DFT results

Calculations on Br/ε-TaN(10-11) (atomic adlayer, N-terminated substrate) (1.12 nm² cell) with rev-vdW-DF2 (remark: not checked against measurements) yield a mean formation energy per adsorbate (0.9 per nm², against Br2(g)) of -3.05 eV, a mean formation energy per adsorbate (1.8 per nm², against Br2(g)) of -3.06 eV, a mean formation energy per adsorbate (3.6 per nm², against Br2(g)) of -3.06 eV, a mean formation energy per adsorbate (4.5 per nm², against Br2(g)) of -2.83 eV, a mean formation energy per adsorbate (5.4 per nm², against Br2(g)) of -2.66 eV and a mean formation energy per adsorbate (6.3 per nm², against Br2(g)) of -2.51 eV.
Calculations on LaPd (space group Cmcm) (r2SCAN structure, axes a < c < b) with LAK + Boltzmann transport with a constant relaxation time (remark: the same calculation in r2SCAN missed its lab check on Hall coefficients for a constant mean free path) yield an ordinary weak-field Hall coefficient at 295 K (negative if electron-like) (field along a) of -1.48 ×10⁻¹⁰ m³/C, an ordinary weak-field Hall coefficient at 295 K (negative if electron-like) (field along b) of 0.524 ×10⁻¹⁰ m³/C, an ordinary weak-field Hall coefficient at 295 K (negative if electron-like) (field along c) of -0.391 ×10⁻¹⁰ m³/C and an ordinary weak-field Hall coefficient at 295 K (negative if electron-like) (averaged over directions) of -0.450 ×10⁻¹⁰ m³/C.
With ωB97M-V//ωB97X-D3(BJ), we obtain for gaseous WSF2 (name: difluorosulfidotungsten) a ground-state spin multiplicity of 1.
With HSE, we obtain for a vacancy of O in beta-Ga2O3 (space group C2/m) (in its lowest form at each charge) (remark: not checked against measurements) a relaxation volume (charge +2, Fermi level at the valence band top) of 5.3 Å³, a relaxation volume (charge +2, Fermi level at the conduction band bottom) of 20.1 Å³, a slope of the formation energy with tensile biaxial strain in the (001) plane (charge +2, Fermi level at the valence band top) of -42 meV/% and a slope of the formation energy with tensile strain under uniaxial stress along [100] (charge +2, Fermi level at the valence band top) of 9 meV/%.
With transition-state theory on r2SCAN+rVV10, we obtain for the etch step NF3(g) → F (on 1 Ti) + NF2 (on 1 Ti) (NF3 breaking its N-F bond) on TiC(100) at zero adsorbate coverage (1.21 nm² cell) (remark: not checked against measurements; a structure isn't fully relaxed; the path was followed in a higher electronic state) a log10 of the rate of crossing the barrier in s⁻¹ (from the gas at 1 Torr, per free site, 250 °C) of 4.2, a log10 of the rate of crossing the barrier in s⁻¹ (from the gas at 1 Torr, per free site, 600 °C) of 3.9, a log10 of the rate constant of crossing the barrier in s⁻¹ (from the adsorbed state, 25 °C) of 9.9, a log10 of the rate constant of crossing the barrier in s⁻¹ (from the adsorbed state, 250 °C) of 11.5 and a log10 of the rate constant of crossing the barrier in s⁻¹ (from the adsorbed state, 600 °C) of 12.3.
Calculations on Mo (single atom) / free-standing 1L h-BN with one V_N (where it lands from below) with r2SCAN+rVV10 yield a Bader charge of Mo of 0.28 e, a Hirshfeld moment of Mo of 2.46 μB, a net spin moment of 3 μB and a shortest Mo-B distance of 2.13 Å.
Calculations on an O atom (bonded to 3 Ga and 1 Zn; to 1 In and 2 Ga without the defect; 2.58 Å from the defect) at an O vacancy holding two H (charge 0; as two H on metals; the missing O was bonded to 1 In, 1 Ga and 2 Zn; nearest metals Zn at 1.9 Å, Ga at 1.9 Å, Zn at 2.2 Å, In at 2.8 Å and Ga at 3.4 Å) in amorphous phase of In-Ga-Zn-O with 3:1:2 cation stoichiometry with LAK on r2SCAN geometries (remark: such values missed their lab check; a learned potential made the glass) yield a quadrupole coupling C_Q of ¹⁷O of 3.46 MHz.
With HSE06 on r2SCAN geometries, we obtain for interstitial Na in amorphous CaMgSi2O6 (charge +1, mean over cells) (remark: not checked against measurements; a learned potential made the glass) a barrier to migrate 10 Å from its lowest site of 1.84 eV.
Calculations on a neutral Al atom on Ga's site in clean GaN(10-10) with its in-plane lattice constants changed by −3.0% (1.24 nm² cell) with ωB97M-V//r2SCAN+rVV10 (remark: r2SCAN+rVV10 missed its lab check) yield a segregation energy from the sixth atomic layer to the top atomic layer (negative if favourable) of 0.33 eV, a segregation energy from the sixth atomic layer to the second atomic layer (negative if favourable) of -0.09 eV, a segregation energy from the sixth atomic layer to the third atomic layer (negative if favourable) of 0.02 eV and a segregation energy from the sixth atomic layer to the fourth atomic layer (negative if favourable) of 0.00 eV.
With PBEsol ΔSCF on HSE06 geometries, we obtain for an O atom (bonded to 1 Si at 1.61 Å and 1 Al at 1.74 Å with an angle of 132°; 5.3 Å from the defect's centre; 0.5 Å into the amorphous Al2O3 from the interface) at an O vacancy (charge 0; 0.6 Å into the amorphous Al2O3 from the interface) in a stack of a-Al2O3/a-SiO2 stack (remark: atoms' shifts narrowly missed their lab check; one small model of the interface) a core-level O 1s binding-energy shift (relative to the mean line inside the amorphous Al2O3 without the defect) of -0.07 eV, an initial-state part of the O 1s shift (relative to the mean line inside the amorphous Al2O3 without the defect) of -0.19 eV and a final-state (screening) part of the O 1s shift (relative to the mean line inside the amorphous Al2O3 without the defect) of 0.12 eV.
With r2SCAN ΔSCF on r2SCAN+rVV10 geometries, we obtain for an O atom (in C6H18HfN3O3; bonded to H and O; donating an H bond to O) of the adsorbed product of the step O-Hf(NMe2)3* + O3 → O-Hf(NMe2)2(NMeCH2-OOOH)* (earlier: Hf(NMe2)4 binds at O-H and loses NMe2 as HNMe2) on hydroxylated m-HfO2(-111) with terminal and bridging OH coverages of 2.3 and 2.3 nm⁻² (coverage 0.76 per nm²) (remark: not checked against measurements; the product may have lower forms) an initial-state part of the O 1s shift (relative to O bonded to O in gaseous O3) of -1.15 eV.
Calculations on aqueous-phase Si(CH2SiH3)(OH)2-NHSiH3 (before any attack on the bond shown by the dash) with ωB97M-V/SMD//B3LYP-D4 yield a Si-N Wiberg bond order (bond to the leaving group) of 0.77, an intrinsic atomic orbital charge on the central Si of 1.80 e, an intrinsic atomic orbital charge on the leaving N of -1.21 e, a HOMO energy of -9.756 eV and a LUMO energy (may be a diffuse state) of 0.785 eV.